First-principles data

freestanding (101)-oriented ZrO₂ thin film 8 cation layers thick, cut from the ferroelectric orthorhombic Pca2_1 phase, polar axis ∥ c, H₂O adsorbed on both sides (4 per side per 37 Å² cell), the positive side losing 1 H⁺ per cell to the negative side; r2SCAN+rVV10 (remark: not checked against measurements; some molecules are loosely bound and turn easily; sensitive to the arrangement of H; the k-mesh can miss a band edge); electron affinity (from the bulk band edge, polarization's positive face): 2.02 eV; electron affinity (from the bulk band edge, polarization's negative face): 0.73 eV
freestanding (100)-oriented antipolar Pbca HfO₂ thin film with a thickness of 6 cation layers, hkl for a 10.0 × 5.2 × 5.0 Å cell, ε_biax = +1.5%, bare; HSE06 on r2SCAN+rVV10 geometries (remark: not checked against measurements; it may have no barrier to the lower form; only metastable; the k-mesh can miss a band edge); electron affinity (from the bulk band edge, mean of both faces): 2.77 eV